Computed values

Within DFT (r2SCAN), Tl$_3$Lu on a-HfO$_2$ (remark: a learned potential made the glass) is found to have an electrode work function (WF) after interface cleavage of 3.34 eV and an unrelaxed work of adhesion of 1.83 J m⁻².
Within HSE06+SOC, the interface of Hg$_{0.375}$Cd$_{0.125}$Mg$_{0.5}$Te with HgCdTe (Hg fraction 0.125), strained to CdTe (001) is found to have a conduction band offset ΔE$_c$ (positive if lower in Hg$_{0.375}$Cd$_{0.125}$Mg$_{0.5}$Te) of -0.137 eV, a valence band offset ΔE$_v$ (positive if lower in Hg$_{0.125}$Cd$_{0.875}$Te) of -0.165 eV, a computed bandgap of Hg$_{0.375}$Cd$_{0.125}$Mg$_{0.5}$Te of 1.31 eV and a computed bandgap of Hg$_{0.125}$Cd$_{0.875}$Te of 1.01 eV.
an Ag(100)/ScAlCO(10-11) junction was studied in r²SCAN+rVV10 (remark: this method failed a lab check: work of separation), where its W$_{sep}$ equals 1.50 J m⁻².
P4/nmm CuMnAs(110) on Cmcm BaPdS2(110) was studied in r²SCAN+rVV10 with HSE06 band edges (remark: this method failed a lab check: a barrier's change between two metals on one substrate), where its electron barrier height equals -0.0962 eV and its hole barrier height equals 1.30 eV.
The (110) surface of PrFe4B4 (space group P42/n) was studied in DFT (r2SCAN), where its specific surface energy equals 2.07 J m⁻².
Within r²SCAN+rVV10 with HSE06 band edges, the YOF(0001)/c-BN(110) heterointerface is found to have a valence band offset ΔE$_v$ (positive if lower in BN) of 0.186 eV and a conduction band offset ΔE$_c$ (positive if lower in BN) of 1.05 eV.
a ZrTe$_2$(0001)/BiO$_2$(11-1) junction was studied in r²SCAN+rVV10, where its shortest interfacial contact distance equals 3.19 Å and its interface dipole potential equals -0.114 eV.
Within r²SCAN+rVV10, Im-3m Nb(110) on P-421m BaTe3(100) (remark: this method failed a lab check: work of separation) is found to have a W$_{sep}$ of 2.64 J m⁻².
Within r²SCAN+rVV10 with HSE06 band edges, the cubic ZnS(110)/Si(100) heterointerface, lattice match 3 is found to have a valence band offset ΔE$_v$ (positive if lower in Si) of -1.78 eV and a conduction band offset ΔE$_c$ (positive if lower in Si) of 0.513 eV. In experiments on the interface of Si with ZnS, the valence band offset is 0.7 eV (in size, (111) face).
Within DFT (r2SCAN), Co2 Cu1 Ge2 (space group Pmma) is found to have a minimal coincident interface area (MCIA) with InP(001) at 2% tolerance of 227 Å² and an epitaxial strain on InP(001) (best simple match) of 9.0 %.
amorphous SiO$_2$/HfO$_2$ with a mixed-oxide dipole layer (50% Ba, 50% Mo) was studied in DFT (r2SCAN) (remark: a learned potential made the glass), where its change in threshold voltage equals -0.801 V, its increase in total thickness (Δd) equals 3.77 Å and its formation energy per cation from the crystalline oxide equals -1.27 eV.
a Ho(10-10)/CaGe$_2$O$_5$(10-1) junction, lattice match 3 was studied in r²SCAN+rVV10 (remark: this method failed a lab check: work of separation), where its W$_{sep}$ equals 5.61 J m⁻².
Within r²SCAN with HSE06 band edges, Mo3Ga on amorphous ZrO2 (remark: a learned potential made the glass; doubtful) is found to have a hole barrier height of 3.87 eV.
an YSe(100)/RbTmO$_2$(10-11) junction, lattice match 2 was studied in r²SCAN+rVV10, where its shortest interfacial contact distance equals 2.10 Å and its interface dipole potential equals 3.33 eV.
a cubic CdS(110)/Sb$_2$Se$_3$(100) junction was studied in r²SCAN+rVV10, where its W$_{sep}$ equals 0.360 J m⁻², its shortest interfacial contact distance equals 3.09 Å and its interface dipole potential equals 0.644 eV.
a NaLuS$_2$(10-14)/CaS(100) junction was studied in r²SCAN+rVV10, where its W$_{sep}$ equals 1.27 J m⁻², its shortest interfacial contact distance equals 2.72 Å and its interface dipole potential equals 0.448 eV.
an AlTi$_4$N$_3$(0001)/BeSe(110) junction was studied in r²SCAN+rVV10, where its shortest interfacial contact distance equals 2.34 Å and its interface dipole potential equals 0.985 eV.
the interface of LaInO$_3$ with PbZrO$_3$, strained to NdScO$_3$ (001) was studied in a dielectric-dependent hybrid+SOC (remark: this method failed a lab check: barrier for electrons), where its conduction band offset ΔE$_c$ (positive if lower in LaInO$_3$) equals -1.02 eV.
Within G₀W₀@r²SCAN (with r²SCAN's spin-orbit coupling added), C2 Ca1 Cd1 O6 (space group R-3) is found to have a computed minimum direct band gap (G0W0+SOC) of 7.58 eV and a computed difference between the direct and fundamental band gaps (G0W0+SOC) of 0.88 eV.
a ScAl$_3$(100)/δ-NbN(100) junction was studied in r²SCAN+rVV10, where its W$_{sep}$ equals 1.92 J m⁻², its shortest interfacial contact distance equals 2.19 Å and its ΔΦ (ScAl$_3$ relative to NbN) equals 0.578 eV.
Within r²SCAN+rVV10, GeH on InSe is found to have an interfacial binding energy (E$_b$) of 7.88 meV/Å^2, a vertical distance between the layers of 2.73 Å and an interface dipole energy of -0.00149 eV.
the interface of AlGaN (Al fraction 0.0625) with InAlN (In fraction 0.25), strained to GaN (0001) was studied in HSE06+SOC (remark: this method failed a lab check: barrier for holes), where its valence band offset ΔE$_v$ (positive if lower in In$_{0.25}$Al$_{0.75}$N) equals 0.189 eV.
a HoRh(110)/YPd$_3$(110) junction was studied in r²SCAN+rVV10, where its W$_{sep}$ equals 3.36 J m⁻², its shortest interfacial contact distance equals 2.61 Å and its ΔΦ (HoRh relative to YPd$_3$) equals -0.680 eV.
Within r²SCAN+rVV10, a Ni(111)/CaCO$_3$(0001) junction is found to have a shortest interfacial contact distance of 2.05 Å and an interface dipole potential of 0.686 eV.